Computed values

We ran r2SCAN+rVV10 on Sr-doped ferroelectric HfO2 (Pca21, 6.25% cation substitution, 3.12% of O sites vacant for charge compensation) with dopants filling adjacent (001) cation planes one after another (stress-free, Hf30Sr2O62 cell, uniform polarization reversal with oxygen crossing the cation planes, through Pbcm) and found that its volume per cation site (at the transition state) is 32.97 Å³ and its theoretical band gap (at the transition state) is 3.8 eV.

We ran DD-r2SCAN + one-dimensional multiphonon theory with HSE06 coupling on the B_C-v_C complex in 4H-SiC (on the quasi-cubic site of C and the quasi-cubic site of C, net spin 0 μB at charge +1 and 1 μB at charge 0) (remark: such values missed their lab check badly, and real capture can be far faster) and found that its direct multiphonon capture cross-section at 300 K (hole capture at charge 0) is 2.7e-21 cm².

When C on O's site next to Ga on Al's site in alpha-Al2O3 in R-3c (charge 0, spin 1, about C1 symmetry, nucleus: Ga with 1 C at 1.90 Å and 5 O at 1.90 to 2.11 Å, part of the defect, 1.9 Å from the atom with the most spin) is calculated with PBEsol on HSE06 geometries, the quadrupole coupling eQVzz/h of ⁶⁹Ga is -43.4 MHz and the net spin on the atom (in its Voronoi cell) is 0.027 electrons.

When interstitial O near the interface of HfO2 on Si(001) (0.6 Å into the Si from interface 2, the lower (001) face of Si against HfO2, bonded to 2 Si at charge +2, bonded to 2 Si at charge 0) is calculated with HSE06 (remark: one site in one model), the net spin moment (charge state 0) is 0.00 μB, the length of the O atom's shortest bond, to Si (charge state 0) is 1.617 Å and the intrinsic atomic orbital (IAO) charge of the O atom (charge state 0) is -0.90 e.

We ran PBEsol on the band of the Si-O stretch of OH bonded to Hf and Si (one mode per cell) at the reacting site before the step Hf-O-H* + SiMe3(NMe2) → Hf-O-SiMe3* + HNMe2 (earlier: HfCl4 binds at O-H and loses Cl as HCl, then H2O replaces the grafted group's Cl with OH, releasing HCl (three times)) on hydroxylated α-cristobalite SiO2(101) (single silanols, 4.9 OH/nm²) (1.6 nm² cell) (remark: not checked against measurements; rough, from few k-points) and found that its infrared intensity (per cell, summed over both in-plane directions) is 140 km/mol.

We ran CCSD(T)//ωB97X-D3(BJ) on the gas-phase dissociation GaMe3(OMe2) → GaMe3 + Me2O (remark: not checked against measurements) and found that its bond dissociation energy at 0 K is 0.59 eV.

We ran r2SCAN on a Zn atom (bonded to 4 O at 1.96 to 2.03 Å) in a-Ga-Zn-O (cation ratio Ga:Zn = 1:1) (defect-free, quenched sample 3) (remark: such values missed their lab check; a learned potential made the glass) and found that its quadrupole coupling C_Q of ⁶⁷Zn is -13.2 MHz and its field-gradient asymmetry η is 0.88.

When a C atom (bonded to 2 H, O and C; one of 4 alike) of intact adsorbed Si(OEt)4 on clean (001) face of TiSi2 in the C54 structure (coverage 0.64 per nm²) is calculated with r2SCAN ΔSCF on r2SCAN+rVV10 geometries (remark: its lab check passed, but had no case like this; the thin slab distorts; the surface is metastable, as it has a lower form), the core-level C 1s binding energy (from the Fermi level, calibrated to one measured line) is 286.64 eV.

When the surface reaction HCOOH(ads) → CHOH(ads) + O(ads) on Cp-covered Mo(321) (2.4 Cp nm⁻²) (1.67 nm² cell) is calculated with harmonic transition-state theory on r2SCAN+rVV10//rev-vdW-DF2 (remark: the same calculation in rev-vdW-DF2 missed its lab check on clean surfaces' barriers; the layer has a lower arrangement that the search missed; any barrier to entering the layer is left out), the log10 of the reaction probability per collision from the gas (300 °C, if the layer doesn't block it) is 0.0.

When V_O containing one H in amorphous Ga_1Sn_2Zn_4O_x (mean over sites) is calculated with HSE06 (relaxed in HSE06) + transition-state theory with r2SCAN prefactors (remark: a learned potential made the glass; not checked against measurements), the log10 of the lowest-barrier hop's rate per second (charge +1, H moves among the metals, at 100 °C) is -7.4, the log10 of the lowest-barrier hop's rate per second (charge +1, H moves among the metals, at 250 °C) is -1.5 and the log10 of the lowest-barrier hop's rate per second (charge +1, H moves among the metals, at 400 °C) is 1.8.

We ran PBEsol on r2SCAN+rVV10 geometries on (001)-oriented polar orthorhombic HfO2 (space group Pca2_1) between short-circuited oxygen-terminated IrO2(100) electrodes (8 cation planes thick, rutile IrO2 strained to fit the film, abrupt single-domain model, polarization counted from cubic fluorite, polarized from bottom to top, with one O moved from the film's outermost layer into the electrode at the bottom interface, one per 79 Å², neutral cell) (remark: the same calculation in r2SCAN+rVV10 missed its lab check; the electrode is strained by up to 5.1%; includes a slide or shear of the stack; the film became distorted at an interface) and found that its energy to move that O into the electrode is 4.46 eV.

When CO2* → CO* + O* over Ir(211) with a CO precoverage of 7.3 per nm² (1.09 nm² cell) is calculated with harmonic transition-state theory on RPBE//rev-vdW-DF2 (remark: the layer rearranges into a higher form than its reference, and a lower one may exist; the layer has a lower arrangement that the search missed; the barrier may be too high, as the path starts above the reactants' lowest state; counts from the reactant's rearranged layer), the log10 of the backward rate constant in s⁻¹ (300 °C, per site at unit coverages) is -1.9.